According to DFT-PBEsol, Ca-substituted perovskite SrTiO3 (6 Ca on Sr sites per 8 formula units) (stress-free P42mc structure, one SQS configuration) (remark: not checked against measurements) has a computed E_gap of 2.36 eV.
At the DFT-r2SCAN level, Hf0.5Zr0.5O2:Gd (12.5 cat%) in the monoclinic P21/c phase with compensating V_O on 3.12% of sites (polar-phase (001) in-plane lattice, ε∥ = 0%, this phase in its lowest-energy epitaxial orientation, single quasirandom Hf14Zr14Gd4O62 supercell) (remark: not checked against measurements; 4f levels left out) shows a computed E_gap (counting any defect levels) of 4.16 eV.